TM run on tetragonal sodium thioantimonate, (100) surface, film 10.6 angstroms in thickness finished: electron affinity = 3.81 eV
LDA run on lanthanum yttrium selenide (LaY4Se5) in R-3m, rhombohedral, neutral vacant yttrium site (site 1 of 2), relative to the pure elements, supercell of 30 atoms (remark: doubtful: it includes the strain energy of another functional's geometry) finished: formation energy = 1.27 eV
r2SCAN run on cesium molybdenum fluoride (Cs2MoF6) in P-3m1, trigonal, neutral vacant cesium site, relative to the pure elements, supercell of 27 atoms finished: formation energy = 3.71 eV
HSE12s run on platinum germanide (Pt3Ge) in I4/mcm, tetragonal finished: calculated band gap = 0.00 eV